Computed values

According to r2SCAN+rVV10, the (10-13) trigonal Ge<sub>3</sub>Te<sub>2</sub>Se surface (P-3m1, #164) (remark: perhaps lowered by a distortion) has a surface energy of 0.35 J/m2. At the r2SCAN meta-GGA level, the (105) surface of Fe5BeB2 (I4/mcm) shows a surface energy of 2.93 J/m2. At the r2SCAN+rVV10 level, the (101) monoclinic Fr<sub>2</sub>SrCdAt<sub>6</sub> surface (P2<sub>1</sub>/c, #14) shows a surface energy of 0.20 J/m2. At the DFT (PBEsol) level, the (22-43) rhombohedral Zr<sub>3</sub>O surface (R-3m, #166) shows a surface energy of 1.84 J/m2. At the r2SCAN+rVV10 level, the (111) surface of Co2FeSi (Fm-3m) shows a surface energy of 3.19 J/m2. According to r2SCAN meta-GGA, the (201) orthorhombic SbSI surface (Pnma, #62) has a surface energy of 0.09 J/m2. At the r2SCAN meta-GGA level, the (121) orthorhombic LiTaNb<sub>2</sub>N<sub>4</sub> surface (Pnn2, #34) shows a surface energy of 2.43 J/m2. At the r2SCAN+rVV10 level, the (112) tetragonal CrS<sub>2</sub> surface (I-42d, #122) shows a surface energy of 0.22 J/m2. According to r2SCAN meta-GGA, the (111) monoclinic BaKr<sub>2</sub>F<sub>6</sub> surface (C2/m, #12) (remark: perhaps lowered by a distortion) has a surface energy of 0.16 J/m2. At the DFT (PBEsol) level, the (104) tetragonal Ni<sub>5</sub>Pd<sub>2</sub>Cu surface (P4/mmm, #123) shows a surface energy of 1.92 J/m2. At the r2SCAN meta-GGA level, the (211) tetragonal LuMn<sub>4</sub>Si<sub>2</sub> surface (P4<sub>2</sub>/mnm, #136) shows a surface energy of 1.65 J/m2. According to r2SCAN+rVV10, the (010) surface of CoRhBi3 (Cmmm) has a surface energy of 0.32 J/m2. At the r2SCAN meta-GGA level, the (100) orthorhombic CoRhAs surface (Pnma, #62) shows a surface energy of 1.04 J/m2. At the r2SCAN meta-GGA level, the (001) surface of MnFe2PtB2 (I41md) shows a surface energy of 2.11 J/m2. At the r2SCAN meta-GGA level, the (210) monoclinic FeNi<sub>3</sub>Ge<sub>3</sub>As surface (Pm, #6) shows a surface energy of 1.32 J/m2. According to r2SCAN meta-GGA, the (201) monoclinic Cs<sub>4</sub>(CN)I<sub>3</sub> surface (Cm, #8) has a surface energy of 0.15 J/m2. According to r2SCAN meta-GGA, the (110) orthorhombic Be<sub>2</sub>Sc<sub>3</sub>O<sub>2</sub>N<sub>3</sub> surface (Cmc2<sub>1</sub>, #36) has a surface energy of 1.26 J/m2. According to DFT (PBEsol), the (011) surface of Mn9FeZnAl4B10 (Amm2) has a surface energy of 2.80 J/m2. At the r2SCAN meta-GGA level, the (013) orthorhombic HfFeP surface (Pnma, #62) shows a surface energy of 1.91 J/m2. According to r2SCAN meta-GGA, the (101) orthorhombic Nb<sub>2</sub>N<sub>3</sub> surface (Pnma, #62) has a surface energy of 1.71 J/m2. According to r2SCAN meta-GGA, the (11-20) rhombohedral CoPd<sub>3</sub>S surface (R-3c, #167) has a surface energy of 0.98 J/m2. According to r2SCAN meta-GGA, the (101) surface of BeThN2 (I-42d) (remark: perhaps lowered by a distortion) has a surface energy of 0.25 J/m2. According to r2SCAN meta-GGA, the (01-15) rhombohedral CuZr<sub>2</sub>N<sub>3</sub> surface (R3m, #160) (remark: may be polar) has a surface energy of 1.24 J/m2. At the r2SCAN+rVV10 level, the (0001) rhombohedral PbSnS<sub>2</sub> surface (R-3m, #166) shows a surface energy of 0.35 J/m2.